formula; space group; system; method; remark; result
RhPd2In4; I4/mmm; neutral Pd-site vacancy, 28-atom cell; DFT (r2SCAN); -; DOS near E_F (about ±0.4 eV) 0.463 states/eV per atom
Sc2BiS; R-3m; -; r2SCAN+rVV10; -; DOS near E_F (about ±0.4 eV) 0.487 states/eV per atom
LaOs2B2; Fddd; Ga replacing B, 1 in 12; hybrid DFT (HSE06); -; DOS near E_F (about ±0.4 eV) 0.312 states/eV per atom
CuAl5; P-3m1; Pb replacing Al (site 3 of 3), 1 in 20; DFT-PBEsol; -; DOS near E_F (about ±0.4 eV) 0.395 states/eV per atom
Pt10CdSbSi2; I4/mmm; -; hybrid DFT (HSE06); -; "DOS near E_F (about ±0.4 eV) 0.208 states/eV per atom; shear modulus (VRH average) 75.79 GPa; modulus of elasticity (Hill average) 203.9 GPa; maximum zone-centre phonon frequency ω_max of the modelled cell 376.1 cm⁻¹; formation energy referenced to the P4/mmm phases of Pt5CdSi and Pt5SbSi -52.94 meV/atom; isotropic Poisson ratio (VRH) 0.345"
CuCo6Pd; Amm2; -; BEEF-vdW; -; "DOS near E_F (about ±0.4 eV) 0.953 states/eV per atom; near-E_F spin polarization -70.69 %; highest spin magnetic moment among all atomic sites 1.741 μB"
MgNi2P2; I4/mmm; Co replacing Ni, 1 in 10; HISS; -; DOS near E_F (about ±0.4 eV) 0.296 states/eV per atom
Zr4AsN2S; P-6m2; neutral N interstitial, 32-atom cell; DFT (r2SCAN); -; DOS near E_F (about ±0.4 eV) 0.376 states/eV per atom
Cu6MoO8; Pm-3; N replacing O, 1 in 16; DFT (r2SCAN); doubtful: the cells may be in different spin or electronic states, so their differences needn't come from the stated change; "DOS near E_F (about ±0.4 eV) 0.254 states/eV per atom; near-E_F spin polarization -8.30 %; total spin moment per cell 6.999 μB"
Ti3MnFe2; P4/mmm; -; DFT-PBEsol; -; "DOS near E_F (about ±0.4 eV) 0.649 states/eV per atom; near-E_F spin polarization -18.16 %; highest spin magnetic moment among all atomic sites 0.506 μB"
Ni9CuSi2; P4/mmm; neutral Cu-site vacancy, 48-atom cell; DFT-PBEsol; -; "DOS near E_F (about ±0.4 eV) 1.064 states/eV per atom; near-E_F spin polarization -24.76 %; total spin moment per cell 9.291 μB; highest spin magnetic moment among all atomic sites 0.510 μB"
rock-salt HfN; Fm-3m; Ga replacing Hf, 1 in 16; r2SCAN-L; -; DOS near E_F (about ±0.4 eV) 0.304 states/eV per atom
Mg3IrO6; R-3; -; DFT-PBEsol; "not the ground state; doubtful: the moment doesn't fit the electron count, so bands are partly filled on this k-mesh"; "DOS near E_F (about ±0.4 eV) 0.355 states/eV per atom; near-E_F spin polarization -1.12 %; highest spin magnetic moment among all atomic sites 1.196 μB"
Pt6Zn8Al; R-3; -; DFT (LDA); -; DOS near E_F (about ±0.4 eV) 0.370 states/eV per atom
Ag4Zn; C2/m; -; BEEF-vdW; -; DOS near E_F (about ±0.4 eV) 0.272 states/eV per atom
eta-carbide-type Ti4Cu2O; -; Sn replacing Ti (16-fold site), 1 in 16; DFT (r2SCAN); -; "DOS near E_F (about ±0.4 eV) 0.649 states/eV per atom; near-E_F spin polarization -4.46 %; total spin moment per cell 1.089 μB; highest spin magnetic moment among all atomic sites 0.478 μB"
TiNb2Mo5; I4/mmm; -; hybrid DFT (HSE06); -; DOS near E_F (about ±0.4 eV) 0.666 states/eV per atom
BaCo2N2; I4/mcm; B substituting for N, 1 in 12; optB86b-vdW; -; DOS near E_F (about ±0.4 eV) 0.388 states/eV per atom
NiAu5Cu6; Cmmm; -; HISS; -; DOS near E_F (about ±0.4 eV) 0.188 states/eV per atom
MoMnGaC; P63mc; neutral Mo-on-Ga antisite, 32-atom cell; r2SCAN+rVV10; -; "DOS near E_F (about ±0.4 eV) 0.500 states/eV per atom; near-E_F spin polarization -3.86 %; total spin moment per cell 18.79 μB; highest spin magnetic moment among all atomic sites 2.639 μB"
CuSn2SeS3; R-3m; -; DFT (r2SCAN); -; DOS near E_F (about ±0.4 eV) 0.359 states/eV per atom
Co3Ga2Sn2; C2/m; -; DFT (r2SCAN); -; "DOS near E_F (about ±0.4 eV) 0.434 states/eV per atom; near-E_F spin polarization -11.73 %; highest spin magnetic moment among all atomic sites 0.899 μB"
MgLa6Sn; P4/mmm; -; hybrid DFT (HSE06); -; DOS near E_F (about ±0.4 eV) 0.919 states/eV per atom
ZrGe3S2Se6; P1; -; LDA (VWN); -; DOS near E_F (about ±0.4 eV) 0.396 states/eV per atom
La2Zn3Al6; P31m; Zr replacing La, 1 in 6; r2SCAN+SOC; -; DOS near E_F (about ±0.4 eV) 0.252 states/eV per atom
Ti6RuAlC4; P-6m2; neutral C vacancy (site 2 of 2), 48-atom cell; DFT (r2SCAN); -; DOS near E_F (about ±0.4 eV) 0.406 states/eV per atom
Rh4Ni; I4/mmm; neutral Rh-site vacancy (next to 4 Ni and 8 Rh), 25-atom cell; DFT-PBEsol; -; DOS near E_F (about ±0.4 eV) 1.539 states/eV per atom
MnNi2Zn; Fm-3m; neutral Zn vacancy, 32-atom cell; DFT (r2SCAN); -; "DOS near E_F (about ±0.4 eV) 0.321 states/eV per atom; near-E_F spin polarization 8.44 %; total spin moment per cell 38.72 μB; highest spin magnetic moment among all atomic sites 3.767 μB"
YGa4Al; Pmma; Cd replacing Al, 1 in 4; hybrid DFT (HSE06); -; DOS near E_F (about ±0.4 eV) 0.320 states/eV per atom
CuPtF6; P-31c; neutral interstitial Pt, 48-atom cell; DFT-PBEsol; -; "DOS near E_F (about ±0.4 eV) 0.406 states/eV per atom; near-E_F spin polarization -58.71 %; total spin moment per cell 5.783 μB; highest spin magnetic moment among all atomic sites 1.097 μB"
Ti3Al2; R-3m; -; r2SCAN+rVV10; -; "DOS near E_F (about ±0.4 eV) 0.624 states/eV per atom; near-E_F spin polarization -10.34 %; highest spin magnetic moment among all atomic sites 0.844 μB"
Ti5Si3; P63/mcm; Al replacing Si, 1 in 18; DFT (LDA); -; DOS near E_F (about ±0.4 eV) 0.726 states/eV per atom